Calculated properties

compound & symmetry & case & theory & remark & a_iso(¹¹⁹Sn) [MHz] & anisotropic part (A∥ − a)/2 of the ¹¹⁹Sn hyperfine interaction [MHz] \\
\hline
rutile SnO2 & P42/mnm & Mg on Sn's site, charge +1, spin 3/2, about Cs symmetry, nucleus: Sn with 6 O at 2.02 to 2.08 Å, 3.61 Å from the atom with the most spin, mean of 2 alike & DD-PBE0 on HSE06 geometries & a lower, rearranged state exists; the ground state is unsure; the isotropic part lacks core polarization & 7.26 & -0.44 \\
α-quartz SiO2 & P3221 & B dopant on a Si site adjacent to a Sn dopant on a Si site (B(Si)–Sn(Si)), charge 0, spin 1/2, about C1 symmetry, nucleus: Sn with 4 O at 1.90 to 1.97 Å, part of the defect, 1.97 Å from the atom with the most spin & r2SCAN on HSE06 geometries & the isotropic part lacks core polarization & 265 & -8.73 \\